Calculated properties

With GGA-PBE, we obtain for the (010) face of tungsten diphosphide (WP2) (Cmc2_1) (11.1 Å film) an E_vac − EF of 4.93 eV.
Calculations on In substituting for Si in Mn2CdSi (P4/mmm) (12.5% In) with GGA-PBEsol yield a DOS within ~0.4 eV of EF of 0.638 states/eV per atom, a spin polarization around the Fermi energy of -38.69 %, a net μ_spin per cell of 37.12 Bohr magnetons and a maximum local spin moment of 2.358 Bohr magnetons.